DFT results

With PET-MAD-S 1.6 (machine-learned potential), we obtain for GaIn3Te4 [R-3m, No. 166] (remark: without LO-TO splitting) a highest zone-center phonon of 131 cm-1.
With DFT-PBEsol, we obtain for the Heusler Cu2InZr (110) surface (film thickness 4.5 Å) a work function of 4.22 eV.
Calculations on the Ti_Pt^{×} defect (site 1 of 2) in Pt3Te8Ti [P-3m1, No. 164] (supercell size: 36 atoms, reference: pure elements) with r²SCAN+D3(BJ) yield a formation energy of -0.33 eV.
In the lab, Ga2S3 (Cc) shows a band gap of 2.8 eV. Calculations on hexagonal Ga2S3 with r²SCAN0 yield a calculated widest gap near the Fermi level of 3.953 eV and a calculated gap between filled and empty levels of 3.953 eV.